Simulation summary

Q: What does harmonic transition-state theory on RPBE//rev-vdW-DF2 give for the reaction Ru(C6H6)(tmm)* → Ru(tmm)* + C6H6* on Ru(0001) precovered with 7.5 NH per nm² (1.59 nm² cell, tmm: trimethylenemethane) (remark: the layer has a lower arrangement that the search missed; the path may rise further; any barrier to entering the layer is left out; only an estimate, as no saddle converged; may be too fast, as any rise to the separated fragments isn't counted)?
A: The log10 of the reaction probability per collision from the gas (300 °C, if the layer doesn't block it) is -23.7.

Task: estimate the harmonic transition-state theory on RPBE//rev-vdW-DF2 result for the reaction Rh(C2H4)2(Cp)* → Rh(cyclo[CCHCHCHCH])(C2H4)2* + H* on Rh(211) precovered with 7.3 CO per nm² (lateral cell area: 1.78 nm²) (remark: may be too fast, as any rise to the separated fragments isn't counted).
Answer: log10 of the reaction probability per collision from the gas (300 °C, if the layer doesn't block it) -33.6

Q: What does harmonic transition-state theory on optB88-vdW//rev-vdW-DF2 give for the decomposition of surface-bound HCOOH to surface-bound CHOH and O on Mo(110) with 4.5 coadsorbed N(CH₃)₂ per nm² (lateral cell area: 1.12 nm²) (remark: the same calculation in rev-vdW-DF2 missed its lab check on clean surfaces' barriers; the layer rearranges into a higher form than its reference, and a lower one may exist; any barrier to entering the layer is left out)?
A: The log10 of the reaction probability per collision from the gas (300 °C, if the layer doesn't block it) is 0.0.

Q: What does harmonic transition-state theory on RPBE//rev-vdW-DF2 give for the reaction Ir(Me-amd)(CO)2* → Ir(Me-amd)(CO)* + CO* on Ir(111) precovered with 5.6 NH per nm² (1.61 nm² cell, Me-amd: N,N'-dimethylacetamidinate) (remark: the layer has a lower arrangement that the search missed; the saddle has no imaginary mode on a rigid slab; the layer rearranges into a higher form than its reference, and a lower one may exist; the search may have missed a lower arrangement of the layer; may be too fast, as any rise to the separated fragments isn't counted)?
A: The log10 of the reaction probability per collision from the gas (300 °C, if the layer doesn't block it) is -19.1.